DFT results

ZnInAlSe₄ (I4̄, tetragonal), p-type conduction by HSE06 + SOC -> highest power factor over relaxation time (300 K) 11 ×10¹⁰ W/(m K² s), highest power factor over relaxation time (600 K) 37 ×10¹⁰ W/(m K² s), highest power factor over relaxation time (900 K) 63 ×10¹⁰ W/(m K² s)
magnesium sulphate (MgSO₄) (Cmcm, orthorhombic), p-type conduction by r²SCAN + SOC -> Seebeck coefficient at 300 K (doping 1e+18 per cm³) 676 μV/K, Seebeck coefficient at 300 K (doping 1e+19 per cm³) 479 μV/K, Seebeck coefficient at 300 K (doping 1e+20 per cm³) 291 μV/K, Seebeck coefficient at 300 K (doping 1e+21 per cm³) 134 μV/K